{"compound": "Ni2O(PO4)", "space_group": "I41/amd", "system": "(001) surface, ending in half a plane of Ni over 2 O", "method": "r²SCAN", "perpendicular relaxation of the outermost nickel atoms away from the slab's central plane [angstrom]": -0.52}
{"compound": "chalcopyrite Ga2AsP", "space_group": "I-42d", "system": "(102) surface, ending in Ga2AsP over Ga2AsP", "method": "r²SCAN", "perpendicular relaxation of the outermost gallium atoms away from the slab's central plane [angstrom]": -0.43, "perpendicular relaxation of the outermost phosphorus atoms away from the slab's central plane [angstrom]": 0.17, "perpendicular relaxation of the outermost arsenic atoms away from the slab's central plane [angstrom]": 0.26}
{"compound": "orthorhombic MnPZr", "space_group": "Pnma", "system": "(100) surface, Zr-terminated, with Mn beneath", "method": "r²SCAN", "perpendicular relaxation of the outermost zirconium atoms away from the slab's central plane [angstrom]": -0.12}
{"compound": "V2P4S13", "space_group": "P-1", "system": "(001) surface, ending in S over S", "method": "r2SCAN+rVV10", "perpendicular relaxation of the outermost sulfur atoms away from the slab's central plane [angstrom]": -0.57}